First-principles data

Q: What does DFT-r2SCAN give for a S atom occupying a C lattice site (SC) in tetragonal LaC2 (I4/mmm) (site fraction 1/16)?
A: The unit-cell parameter a is 3.960 Å, the lattice constant c is 6.655 Å, the average distance from the dopant atom to the nearest neighboring atom is 1.716 Å and the lattice volume change on a per-atom basis is 1.741 %.

Task: estimate the PBE+D3(BJ) result for In2SeS (P-3m1).
Answer: unit-cell parameter a 3.964 Å, lattice constant c 16.42 Å, mass density 5.065 g cm⁻³, mean NN distance 2.600 Å and average interlayer distance d 8.210 Å

Task: estimate the DFT-PBE result for a Si atom occupying a Ti lattice site (SiTi) in TiZrHf2O8 (I-4) (site fraction 1/4).
Answer: unit-cell parameter a 5.032 Å, lattice constant c 10.48 Å, average bond length at the dopant site (4 nearest neighbors) 1.689 Å and lattice volume change on a per-atom basis -0.716 %

Task: estimate the r2SCAN+D3(BJ) result for Cu2SeTe (Pmm2).
Answer: unit-cell parameter a 3.167 Å, cell parameter along the b axis 3.925 Å and lattice constant c 6.544 Å

Task: estimate the DFT-PBEsol result for a Ta atom occupying a Ti lattice site (TaTi) (site 1 of 2) in Ti3HfO8 (P2/m) (site fraction 1/6).
Answer: unit-cell parameter a 4.676 Å, cell parameter along the b axis 3.035 Å, lattice constant c 9.345 Å, average bond length at the dopant site (6 nearest neighbors) 1.990 Å and lattice volume change on a per-atom basis 1.955 %

Q: What does DFT-PBE give for a Zn atom occupying a Tl lattice site (ZnTl) in InTl (R-3m) (site fraction 1/16)?
A: The unit-cell parameter a is 3.433 Å, the lattice constant c is 17.09 Å, the average bond length at the dopant site (12 nearest neighbors) is 3.376 Å and the lattice volume change on a per-atom basis is -1.641 %.

Q: What does PBE+D3(BJ) give for a Sb atom occupying a Te lattice site (SbTe) (site 2 of 3) in Mo4S3Se2Te3 (P3m1) (site fraction 1/9)?
A: The unit-cell parameter a is 3.286 Å, the lattice constant c is 25.71 Å, the average bond length at the dopant site (3 nearest neighbors) is 2.765 Å and the lattice volume change on a per-atom basis is -0.546 %.

Q: What does DFT-r2SCAN give for Ge3SiO8 (Cmmm)?
A: The unit-cell parameter a is 6.148 Å, the cell parameter along the b axis is 6.168 Å and the lattice constant c is 5.658 Å.